DFT results

isolated P atom on pristine W2N(001) (tetragonal, prototype β-Mo2N) by transition-state theory on rev-vdW-DF2 (remark: the same calculation in r2SCAN+rVV10 missed its lab check on barriers; the surface is metastable, as it has a lower form) -> jump rate per path in the next-easiest direction after the easiest at 25 °C 2.6e-25 s⁻¹, jump rate per path in the next-easiest direction after the easiest at 100 °C 8.2e-18 s⁻¹, jump rate per path in the next-easiest direction after the easiest at 250 °C 2.9e-09 s⁻¹, jump rate per path in the next-easiest direction after the easiest at 400 °C 0.00016 s⁻¹
a single Sb adatom on Si(100)-(2×1), with one Cl on each dimer atom by transition-state theory on r2SCAN+rVV10 (remark: this method missed its lab check on barriers; the adatom is metastable, as it's lower once it enters or rearranges the surface; the prefactor is assumed, and may be tenfold off; only a scale, as the barrier is under 3 kT) -> jump rate per path in the next-easiest direction after the easiest at 25 °C 1e+11 s⁻¹, jump rate per path in the next-easiest direction after the easiest at 100 °C 1.4e+11 s⁻¹, jump rate per path in the next-easiest direction after the easiest at 250 °C 2.1e+11 s⁻¹, jump rate per path in the next-easiest direction after the easiest at 400 °C 2.6e+11 s⁻¹
Os adatom on Ru(10-10) by transition-state theory on r2SCAN+rVV10 with PBEsol's prefactor (remark: this method missed its lab check on barriers; functionals disagree on its spin; the slab's magnetism may be an artefact) -> jump rate per path in the next-easiest direction after the easiest at 25 °C 1.4e-11 s⁻¹, jump rate per path in the next-easiest direction after the easiest at 100 °C 5.8e-07 s⁻¹, jump rate per path in the next-easiest direction after the easiest at 250 °C 0.11 s⁻¹, jump rate per path in the next-easiest direction after the easiest at 400 °C 92 s⁻¹
Pt adatom on Cu(110) by transition-state theory on RPBE with r2SCAN+rVV10's prefactor (remark: the same calculation in r2SCAN+rVV10 missed its lab check on barriers) -> jump rate per path in the next-easiest direction after the easiest at 25 °C 1.1e-17 s⁻¹, jump rate per path in the next-easiest direction after the easiest at 100 °C 8.6e-12 s⁻¹, jump rate per path in the next-easiest direction after the easiest at 250 °C 4.4e-05 s⁻¹, jump rate per path in the next-easiest direction after the easiest at 400 °C 0.23 s⁻¹
O single adatom on anatase TiO2 (101), no adsorbates by transition-state theory on PBEsol with r2SCAN+rVV10's prefactor (remark: the same calculation in r2SCAN+rVV10 missed its lab check on barriers) -> jump rate per path in the next-easiest direction after the easiest at 25 °C 3e-11 s⁻¹, jump rate per path in the next-easiest direction after the easiest at 100 °C 1.7e-06 s⁻¹, jump rate per path in the next-easiest direction after the easiest at 250 °C 0.45 s⁻¹, jump rate per path in the next-easiest direction after the easiest at 400 °C 460 s⁻¹
Pd₁ on bare wurtzite ZnO(10-10) by transition-state theory on HSE06//r2SCAN+rVV10 with r2SCAN+rVV10's prefactor (remark: the same calculation in r2SCAN+rVV10 missed its lab check on barriers) -> jump rate per path in the next-easiest direction after the easiest at 25 °C 720 s⁻¹, jump rate per path in the next-easiest direction after the easiest at 100 °C 54000 s⁻¹, jump rate per path in the next-easiest direction after the easiest at 250 °C 7.5e+06 s⁻¹, jump rate per path in the next-easiest direction after the easiest at 400 °C 1.1e+08 s⁻¹
Mg adatom on W(100) by transition-state theory on r2SCAN+rVV10 (remark: this method missed its lab check on barriers; the program warned about an electronic state; the slab's magnetism may be an artefact) -> jump rate per path in the next-easiest direction after the easiest at 25 °C 8.8 s⁻¹, jump rate per path in the next-easiest direction after the easiest at 100 °C 2200 s⁻¹, jump rate per path in the next-easiest direction after the easiest at 250 °C 1.2e+06 s⁻¹, jump rate per path in the next-easiest direction after the easiest at 400 °C 3.8e+07 s⁻¹
single O atom adsorbed on clean InAs(110) by transition-state theory on HSE06//r2SCAN+rVV10 with r2SCAN+rVV10's prefactor (remark: the same calculation in r2SCAN+rVV10 missed its lab check on barriers; the saddle lies beneath the surface) -> jump rate per path in the next-easiest direction after the easiest at 25 °C 5e-23 s⁻¹, jump rate per path in the next-easiest direction after the easiest at 100 °C 5.9e-16 s⁻¹, jump rate per path in the next-easiest direction after the easiest at 250 °C 6.8e-08 s⁻¹, jump rate per path in the next-easiest direction after the easiest at 400 °C 0.0020 s⁻¹
isolated Fe adatom on the fully condensed, siloxane-capped α-quartz SiO2(0001) surface by transition-state theory on PBEsol (remark: the same calculation in r2SCAN+rVV10 missed its lab check on barriers; the prefactor is assumed, and may be tenfold off) -> jump rate per path in the next-easiest direction after the easiest at 25 °C 6.5e+10 s⁻¹, jump rate per path in the next-easiest direction after the easiest at 100 °C 2e+11 s⁻¹
single Sn adatom on clean NiSi(010) (Pnma setting with b as the shortest axis) by transition-state theory on rev-vdW-DF2 with r2SCAN+rVV10's prefactor (remark: the same calculation in r2SCAN+rVV10 missed its lab check on barriers; probably depends on the cell's size; the thin slab distorts; the surface is metastable, as it has a lower form) -> jump rate per path in the next-easiest direction after the easiest at 25 °C 11 s⁻¹, jump rate per path in the next-easiest direction after the easiest at 100 °C 2100 s⁻¹, jump rate per path in the next-easiest direction after the easiest at 250 °C 830000 s⁻¹, jump rate per path in the next-easiest direction after the easiest at 400 °C 2.3e+07 s⁻¹